Simulation summary

1. 4H-silicon carbide, C interstitial adjacent to a C interstitial (C_i–C_i), 4H polytype, charge 0, Cs symmetry, atom: one of the defect's two C, with 2 C and 1 Si as neighbours: r2SCAN largest wavenumber from the one-atom partial Hessian (rest of the lattice frozen) 1342 cm-1, second-highest vibrational wavenumber from the single-atom partial Hessian (all other atoms frozen) 1060 cm-1, Einstein-oscillator wavenumber ν̃_E for one atom vibrating along its axis of smallest force constant in an otherwise rigid lattice 466 cm-1
2. gas-phase dissociative ionization e⁻ + ZnMe(NiPr2) → ZnMe + NiPr2⁺ (rearranged) + 2 e⁻: ωB97M-V//ωB97X-D3(BJ) (remark: not checked against measurements) E_th (thermochemical, 0 K) 8.20 eV
3. the reaction ring-C6* → chain-C6* on Al/Rh-terminated RhAl(110), chain-C6: a chain of bare carbon atoms, ring-C6: a ring of bare carbon atoms: r2SCAN+rVV10//rev-vdW-DF2 (remark: the same calculation in rev-vdW-DF2 missed its lab check) activation barrier relative to the adsorbed reactant 0.40 eV
4. corundum (aluminum oxide), F-for-O substitution adjacent to an Al monovacancy (FO–VAl), charge -1, spin 1/2, about C1 symmetry, nucleus: O with 3 Al at 1.76 to 1.84 Å, 3.13 Å from the atom with the most spin: HSE06 a_iso(¹⁷O) -4.40 MHz, anisotropic ¹⁷O hyperfine coupling constant b (A∥ = a + 2b) -3.80 MHz, eQV_zz/h at the ¹⁷O nucleus 2.39 MHz, asymmetry parameter of the electric-field-gradient (EFG) tensor 0.79, Voronoi spin population of the atom 0.021 electrons, s-orbital spin population in the atom's PAW sphere 0.001 electrons